{"formula": "hydroxylated monoclinic HfO2(-111), with 2.3 terminal OH and 2.3 bridging OH per nm²", "case": "Cr atom (bonded to 6 C) of intact adsorbed Cr(CO)6, coverage 0.76 per nm²", "xc": "r2SCAN+rVV10", "remark": "a bond of the surface opens", "shortest bond length Cr-C [Å]": 1.84, "longest bond length Cr-C [Å]": 2.07, "height above the adsorbate-free surface's top heavy atom [Å]": 2.0}